First-principles data

| compound | symmetry | functional | result |
|---|---|---|---|
| SnPd2O6 | C2/m | r2SCAN+rVV10 | mean on site force constant (Pd) 597 N/m; mean on site force constant (Sn) 393 N/m; mean on site force constant (O) 239 N/m |
| PtTe2S6 | C2/m | r2SCAN+rVV10 | mean on site force constant (Pt) 354 N/m; mean on site force constant (Te) 147 N/m; mean on site force constant (S) 123 N/m |
| Cs2ZnCl4 | Pnma | r2SCAN+rVV10 | mean on site force constant (Cs) 27 N/m; mean on site force constant (Zn) 138 N/m; mean on site force constant (Cl) 62 N/m |
| KGdTe4 | P4/nbm | r2SCAN+rVV10 | mean on site force constant (K) 27 N/m; mean on site force constant (Gd) 101 N/m; mean on site force constant (Te) 83 N/m |